Calculated properties

Within HISS, substitutional iron on the titanium site (Fe_Ti) in rutile titanium dioxide in P4_2/mnm, tetragonal (spin magnetic moments of 3 and 4 μB in charge states +1 and 0, respectively) (remark: one charge is never the lowest (negative U); the spin is unsure; depends on the cell's size) is found to have a total mass-weighted distortion ΔQ (+1/0) of 2.41 amu^½ Å and a maximum atomic displacement between charge states +1 and 0 of 0.21 Å.
The cadmium-cadmium pair (Cd_Ga–Cd_Ga) in wurtzite gallium nitride (spin magnetic moments of 3 and 2 μB in charge states +1 and 0, respectively) was studied in hybrid DFT (HSE06) (remark: the spin is unsure), where its total mass-weighted distortion ΔQ (+1/0) equals 1.27 amu^½ Å and its maximum atomic displacement between charge states +1 and 0 equals 0.06 Å.
Within hybrid DFT (HSE06), the vacancy-arsenic pair (V_Ge–As_Ge) in diamond-cubic germanium (spin magnetic moments of 1 and 0 μB in charge states 0 and -1, respectively) (remark: the spin is unsure; depends on the cell's size) is found to have a total mass-weighted distortion ΔQ (0/-1) of 2.73 amu^½ Å and a maximum atomic displacement between charge states 0 and -1 of 0.22 Å.
Substitutional copper on the aluminum site (Cu_Al) in rhombohedral lanthanum aluminate (spin magnetic moments of 2 and 1 μB in charge states 0 and -1, respectively) was studied in DD-r2SCAN, where its total mass-weighted distortion ΔQ (0/-1) equals 2.06 amu^½ Å and its maximum atomic displacement between charge states 0 and -1 equals 0.11 Å.
Within DFT (r2SCAN), substitutional chlorine on the carbon site (Cl_C) in zinc-blende silicon carbide (spin magnetic moments of 0 and 1 μB in charge states +3 and +2, respectively) is found to have a total mass-weighted distortion ΔQ (+3/+2) of 0.30 amu^½ Å and a maximum atomic displacement between charge states +3 and +2 of 0.02 Å.
oxygen interstitial close to the amorphous ZrO2/amorphous SiO2 interface (site in a-ZrO2 at 0.8 Å from interface no. 1, bound to 2 O in the +2 state and to 3 Zr in the -2 state) was studied in hybrid DFT (HSE06) (remark: one site in one model; a metastable level; not converged with the cell's size; its depth differs with its charge; this method missed its lab check; includes rebonding), where its mass-weighted distortion ΔQ (+2/+1) equals 17.9 amu^½ Å.
Within DFT (r2SCAN), substitutional rhenium on the aluminum site (Re_Al) in wurtzite aluminum nitride (net magnetization 4 μB (q = 0), 5 μB (q = -1), metastable geometry for q = 0) is found to have a total mass-weighted distortion ΔQ (0/-1) of 3.76 amu^½ Å and a maximum atomic displacement between charge states 0 and -1 of 0.25 Å.
Within HISS, substitutional rhenium on the aluminum site (Re_Al) in corundum (alumina) (spin magnetic moments of 1 and 0 μB in charge states -3 and -4, respectively) (remark: one charge is never the lowest (negative U); an unsure charge correction) is found to have a total mass-weighted distortion ΔQ (-3/-4) of 5.34 amu^½ Å and a maximum atomic displacement between charge states -3 and -4 of 0.59 Å.
The hydrogen-oxygen pair (H_i–O_N) in β-silicon nitride in P6_3/m, hexagonal (N site with 3 Si ligands, mean bond length 1.74 Å, net spin moment 1 μB when the charge is -1 and 0 μB when it is -2, metastable geometry at charge -1) was studied in DFT (r2SCAN) (remark: one charge is never the lowest (negative U); it has rearranged away from the named sites; the pair isn't bound at some charges), where its total mass-weighted distortion ΔQ (-1/-2) equals 4.98 amu^½ Å and its maximum atomic displacement between charge states -1 and -2 equals 0.89 Å.
The vacancy-barium pair (V_O–Ba_Hf) in m-hafnium oxide (oxygen site having 3 hafnium neighbours, mean distance 2.08 Å, excess of spin-up over spin-down worth 0 μB at charge +2 and 1 μB at charge +1) was studied in hybrid DFT (HSE06) (remark: one charge is never the lowest (negative U)), where its total mass-weighted distortion ΔQ (+2/+1) equals 5.08 amu^½ Å and its maximum atomic displacement between charge states +2 and +1 equals 0.77 Å.
Within DFT (r2SCAN), substitutional antimony on the hafnium site (Sb_Hf) in HZO (HfZrO4) in Pc, monoclinic (spin magnetic moments of 0 and 1 μB in charge states +1 and 0, respectively) (remark: one charge is never the lowest (negative U)) is found to have a total mass-weighted distortion ΔQ (+1/0) of 2.46 amu^½ Å and a maximum atomic displacement between charge states +1 and 0 of 0.30 Å.
The phosphorus-magnesium pair (P_Si–Mg_Si) in low quartz (silica) (spin magnetic moments of 1 and 0 μB in charge states 0 and -1, respectively) was studied in hybrid DFT (HSE06), where its total mass-weighted distortion ΔQ (0/-1) equals 2.75 amu^½ Å and its maximum atomic displacement between charge states 0 and -1 equals 0.22 Å.
interstitial Si near the interface of Si4O5N2 on Si(001) (depth 0.3 Å in amorphous Si4O5N2 measured from interface 1, bonds to 1 N and 3 Si in the +2 charge state and to 1 O and 2 Si in the -2 state) was studied in hybrid DFT (HSE06) (remark: one site in one model; one charge is only metastable; includes a wider rearrangement of the stack; the defect moves or rebonds away from this site; not converged with the cell's size; this method missed its lab check; includes rebonding), where its mass-weighted distortion ΔQ (+2/0) equals 24.5 amu^½ Å.
Substitutional platinum on the gallium site (Pt_Ga) in cubic gallium phosphide (spin magnetic moments of 1 and 0 μB in charge states 0 and -1, respectively) was studied in DFT (r2SCAN) (remark: the spin is unsure), where its total mass-weighted distortion ΔQ (0/-1) equals 2.86 amu^½ Å and its maximum atomic displacement between charge states 0 and -1 equals 0.14 Å.
Within DFT (r2SCAN), the antimony-arsenic pair (Sb_Si–As_Si) in silicon-I (spin magnetic moments of 0 and 1 μB in charge states +2 and +1, respectively) (remark: the pair isn't bound at some charges) is found to have a total mass-weighted distortion ΔQ (+2/+1) of 0.84 amu^½ Å and a maximum atomic displacement between charge states +2 and +1 of 0.06 Å.
Within hybrid DFT (HSE06), interstitial H near the interface of Al2O3 on 4H-SiC(0001) (0.4 Å into the amorphous Al2O3 from interface 2, the C face, (000-1), of 4H-SiC against Al2O3, bonded to 1 C at charge +1, bonded to 1 C at charge -1) (remark: one site in one model; a metastable level; the H stays a proton, with its electrons on the stack's own atoms; this method missed its lab check; includes rebonding) is found to have a mass-weighted distortion ΔQ (+1/0) of 13.8 amu^½ Å.